## a-WO3 with 4.1 OH/nm² (W native oxide model), reaction SiMe2(NMe2)2 → SiMe2(NMe2)* + NMe2* (SiMe2(NMe2)2 = bis(dimethylamino)dimethylsilane), 1.46 nm² supercell
HSE06-D3(BJ)//r2SCAN+rVV10 results
remark: r2SCAN+rVV10 missed its lab check on barriers; one patch of a glass that a learned potential made
transition-state energy relative to the adsorbed state: 0.67 eV
ΔETS (vs. separated reactants): -0.31 eV

## clean (0001) surface of ruthenium, O atom (in C5H7CuO2; bonded to C and Cu) of the adsorbed product of the step Cu(acac)2 → Cu(acac)* + acac*, surface concentration Γ = 0.99 nm⁻²
r2SCAN ΔSCF on r2SCAN+rVV10 geometries results
remark: not checked against measurements; the product may have lower forms
O 1s binding energy shift relative to O bonded to 2 H in gas-phase H2O, with the work function of the adsorbate-free surface added: -3.66 eV
initial-state component of the O 1s XPS chemical shift with respect to O coordinated by 2 H in gaseous H2O, after addition of the adsorbate-free substrate's work function: 1.22 eV
O 1s binding-energy shift due to final-state effects, relative to oxygen bonded to 2 hydrogen atoms in gaseous H2O, after adding the work function of the surface without adsorbates: -4.88 eV

## AlN(0001) with OH and H2O coadsorbed in a 3:1 ratio and occupying all top-layer Al sites, band of the wag of OH2 bonded to Al (the lower in wavenumber of 2 such; one mode per cell), cell area 1.0 nm²
r2SCAN+rVV10 results
remark: not checked against measurements; the slab has an unscreened polarization field; noisy force constants
integrated IR absorption intensity per cell, polarised along the surface normal: 30 km/mol

## perovskite SrTiO3/SrHfO3 (111) superlattice, period of 3 + 1 cation planes, relaxed to zero stress, P-1, pseudocubic frame with a ≤ b ≤ c, mechanically clamped single-domain response at 0 K
DFT-PBEsol results
remark: the same calculation in r2SCAN+rVV10 missed its lab check; omits the quantum motion that keeps real SrTiO3 non-polar
avg. static dielectric constant κ: 338
static dielectric constant perpendicular to the layers: 139
a-axis static dielectric constant: 278
static dielectric constant along b: 451
static k value in the c direction: 284

## aqueous cleavage of the Si-Ge bond of SiH-Ge at a corner of a ten-atom cage cut from silicon and capped with H, as on a (111) face, with Si elsewhere (a cluster model of SiGe) by OH⁻, direct mechanism with no adduct intermediate, 3 additional explicit waters, etchant concentration 1 mol/L
PBE0-D3(BJ)/SMD//B3LYP-D4 results
remark: this method missed its lab check; ωB97M-V's barriers for Ge and SiGe are far above those from measured etch rates
overall free-energy barrier ΔG‡ (25 °C, largest climb from the reactants or any earlier minimum): 55.1 kJ/mol
log10 of the reaction rate per bond in 1/s from the Eyring equation at 25 °C with 1 M etchant: 3.1

## gas-phase dissociative ionization e⁻ + SiMe3Et → SiMe3 + C2H5⁺ + 2 e⁻
ωB97M-V//ωB97X-D3(BJ) results
remark: not checked against measurements
thermochemical onset at 0 K: 11.83 eV

## amorphous In-Ga-Zn-O (In:Ga:Zn = 2:2:1), In atom (bonded to 6 O at 2.11 to 2.45 Å), quenched structure 4, no defects
DFT (r2SCAN) results
remark: such values missed their lab check, which had only other elements; a learned potential made the glass; the sign means little, as η is near 1
¹¹⁵In nuclear quadrupole coupling constant (C_Q): -149 MHz
EFG asymmetry parameter η: 0.91

## clean GaN(10-10) surface, reaction Al (adatom) + Ga (top layer) → Al (top layer) + Ga (adatom) (an adatom's exchange into the top layer), 1.32 nm² surface cell
HSE06-D3(BJ)//r2SCAN+rVV10 results
remark: not checked against measurements
ΔE‡: 1.19 eV
barrier for the reverse reaction: 2.86 eV

## reaction Mo(N(CH3)2)3N* → Mo(N(CH3)2)2N* + N(CH3)2* on Mo/N-terminated β-Mo2N(001)
harmonic transition-state theory on RPBE//rev-vdW-DF2 results
log10 of the forward rate coefficient in s⁻¹ at 200 °C: 7.3
log10 of the forward rate coefficient in s⁻¹ at 300 °C: 8.3
log10 of the forward rate coefficient in s⁻¹ at 400 °C: 9.1
log10 of the backward rate constant in site⁻¹ s⁻¹ at 300 °C and unit coverages: 9.0

## the gas-phase dissociation CHFClBr → CHClBr + F
CCSD(T)//ωB97X-D3(BJ) results
remark: not checked against measurements
0 K bond dissociation energy: 4.60 eV

## amorphous In-Ga-Zn-O (In:Ga:Zn = 3:1:1), O atom (bonded to 3 In and 1 Ga at 2.13 to 2.17 Å), quenched structure 1, no defects
HSE06 on r2SCAN geometries results
remark: such values missed their lab check; a learned potential made the glass
nuclear quadrupole coupling constant C_Q of ¹⁷O: 2.10 MHz

## rutile phase of TiO2, (111) film strained 50% of the way to the lattice of RhO2, space group Imma, the ideal rutile cell's axes a ≤ b, single domain at 0 K and fixed strain
DFT-PBEsol results
remark: the same calculation in r2SCAN+rVV10 missed its lab check; undoped rutile TiO2 comes out much too soft
avg. static dielectric constant κ: 298
total (electronic + ionic) out-of-plane dielectric constant: 388
a-axis static dielectric constant: 176
static dielectric constant along b: 176
static k value in the c direction: 540

## freestanding (111)-oriented monoclinic HfO2 (P21/c) thin film with a thickness of 5 cation layers, surface loading of 3 HCl for every 49 Å² of each face
r2SCAN+rVV10 results
remark: not checked against measurements; sensitive to the arrangement of H; the k-mesh can miss a band edge
electron affinity χ referenced to the bulk CBM on the side with the higher vacuum level: 3.73 eV
electron affinity χ of the lower-E_vac face, referenced to the bulk conduction band minimum: 3.67 eV

## reaction Al(CH3CH(CH2)CH3)2(Me-amd)* → Al(CH3CH(CH2)CH3)2* + Me-amd* on Al-terminated θ-CuAl2(001), Me-amd: N,N'-dimethylacetamidinate
r2SCAN+rVV10//rev-vdW-DF2 results
remark: the same calculation in rev-vdW-DF2 missed its lab check; the path may rise further; only an estimate, as no saddle converged
barrier height from the adsorbed reactant to the transition state: 1.06 eV
TS energy vs. gas-phase reactant: -1.05 eV

## oxygen-vacancy–hydrogen complex near the interface of an amorphous HfO2 film on amorphous In3GaZn2O8, 0.5 Å from interface 1 on the amorphous In3GaZn2O8 side
DFT (r2SCAN) results
remark: one site in one model; a metastable level in HSE06; the passivant doesn't stay bonded at the defect; the same calculation in HSE06 missed its lab check
(+2/+1) charge transition level above the VBM of amorphous In3GaZn2O8: 0.20 eV

## Al (Fm-3m), jump of one host Al atom into a neighboring Al vacancy, 2.83 Å jump with fractional vector 0, 0.5, 0.5
PBEsol + a wind-force scattering model results
remark: the same calculation in r2SCAN missed its lab check
wind effective charge–resistivity product K for current along the hop direction (negative if the atom is pushed with the electrons): -84 μΩ cm

## clean TiN(100), reaction Ru(EtCp)2 → C14H17Ru* + H* (by C-H scission, on the surface's metal atoms; Ru(EtCp)2 = bis(ethylcyclopentadienyl)ruthenium) at a full inhibitor layer of 1,3-dimethylimidazol-2-ylidene (bound by IMe → C5H7N2* + ½ H2; 3.4 per nm²), less one molecule per cell,, 1.78 nm² supercell, gas pressure 10 Pa
transition-state theory on rev-vdW-DF2//r2SCAN+rVV10 results
remark: not checked against measurements; a higher saddle may lie on the way; an unconfirmed saddle; assumes that the H is carried off; other bonds change too; with estimated vibrations
log₁₀ of the net reaction rate per surface site (s⁻¹) at 150 °C, side reactions ignored: -12.7
log₁₀ of the net reaction rate per surface site (s⁻¹) at 250 °C, side reactions ignored: -10.5
log₁₀ of the net reaction rate per surface site (s⁻¹) at 350 °C, side reactions ignored: -8.9

## anatase-type TiO2 containing 1 interstitial H and 1 Ti-site Y for every 16 formula units, lowest-energy configuration found, zero stress, space group Pm, axes of the ideal anatase cell with a ≤ b
DFT-PBEsol results
remark: the same calculation in r2SCAN+rVV10 missed its lab check
soft-mode frequency along the a axis: 236 cm⁻¹
frequency of the soft mode polarized along b: 244 cm⁻¹
polar soft-mode frequency ωSM along c: 271 cm⁻¹
relative weight of the soft mode in the phonon part of the permittivity (E ∥ a): 0.51
soft-mode fraction of the ionic dielectric constant along b: 0.30
soft-mode share of the c-axis lattice permittivity: 0.18

## amorphous SiBCN with 8 at.% H (Si28B24N54C8H10 model), one Ar atom, at one cell's bottleneck, in a ring of 4 Si, 4 B, 2 C and 6 N atoms, centred 1.71 Å from the nearest atom of the undisturbed glass, closest contact Ar to H 2.22 Å, at the transition state
r2SCAN+rVV10 results
remark: the glass is a bond-switching model
largest harmonic wavenumber of the guest species with the host immobilized: 290 cm⁻¹
2nd largest harmonic wavenumber of the guest species with the host immobilized: 110 cm⁻¹

## bare CoSi2(111), ending in a Si-Co-Si trilayer, C atom (bonded to 3 H and C) of intact adsorbed EtOH, coverage 0.91 per nm²
RPBE ΔSCF on r2SCAN+rVV10 geometries results
remark: its lab check passed, but had no case like this; the hole is probably overscreened in this small cell
C 1s BE (vs. EF, one-point calibration to experiment): 285.62 eV

## Ti adatom on the Se side of free-standing monolayer Janus 2H-MoSSe
r2SCAN+rVV10 results
remark: the same atoms are lower as another defect; not checked against measurements
binding energy of the free neutral atom to the sheet (positive if bound): 1.84 eV

## adsorbed HCl on CoSi(100) (mixed Co/Si termination, 16.2 Si/nm² preadsorbed), surface cell area 1.17 nm²
RPBE//rev-vdW-DF2 results
remark: the same calculation in rev-vdW-DF2 missed its lab check on clean surfaces; the surface itself rearranges; the layer rearranges into a lower form than its reference; the layer is metastable
adsorption energy E_ads (negative = bound): -0.44 eV

## HfO2/Si(001) interface with a nearby oxygen vacancy, amorphous HfO2 side, 6.5 Å from Si/HfO2 interface 1 at the upper Si(001) face, site coordinated to 3 Hf
HISS results
remark: one site in one model; a lower structure may be missing; the same calculation in HSE06 missed its lab check
effective Hubbard correlation energy U of the defect at charge +1: 0.54 eV

## Ge–Si bond cleavage in GeHF2-SiH3 (a cluster model of SiGe) by F⁻ in aqueous solution, plus 3 explicit H2O, etchant conc. 1 M, proceeding associatively
LC-ωPBE-D3(BJ)/SMD//B3LYP-D4 results
remark: this method missed its lab check; the change with temperature is unreliable; B3LYP-D4 and ωB97M-V disagree, so the saddle may be misplaced; ωB97M-V's barriers for Ge and SiGe are far above those from measured etch rates
log10 of the reaction rate per bond in 1/s from the Eyring equation at 80 °C with 1 M etchant: -13.2